formula	system	method	remark	result
clean NiSi(010) slab (Miller indices referred to the Pnma cell with b shortest)	F atom (bonded to Mo; 4.3 Å above the adsorbate-free surface's top heavy atom; one of 2 alike) of intact adsorbed MoF6, adsorbed at a surface density of 0.89 × 10¹⁴ per cm²	RPBE ΔSCF on r2SCAN+rVV10 geometries	its lab check passed, but had no case like this; the thin slab distorts; the surface is metastable, as it has a lower form; partly dissociated, with a bond stretched by over 18%; at best metastable, as a reacted form is lower; a charge-transfer final state, so the main line may lie higher	binding energy of the F 1s photoemission line (zero at the Fermi level, calibrated using one measured line) 683.99 eV
clean a-InGaZnO4 slab	F atom (bonded to 2 Zn of the surface) of reacted F2 (split into F (on Ga and Zn) and F (on Zn)), adsorbed at a surface density of 0.86 × 10¹⁴ per cm²	r2SCAN ΔSCF on r2SCAN+rVV10 geometries	its lab check passed, but had no case like this; one small patch, and a learned potential made the glass; other products may be lower	binding energy Eb of the fluorine 1s level with respect to the vacuum level of the surface without adsorbates (calibrated to one measured line) 690.20 eV